According to PET-OMAD-S+D3(BJ) (machine-learned potential), Cd3BeTe4 in P3m1 has an average volume per atom of 30.0 Å^3/atom.

At the DFT-PBEsol level, Ga4CuIr in P4/mmm shows an average volume per atom of 16.4 Å^3/atom.

According to DFT-r2SCAN, L12 Pd3Pt has an average volume per atom of 15.0 Å^3/atom.

According to DFT-HSE06, MoSi2C3 in P63mc has an average volume per atom of 11.1 Å^3/atom.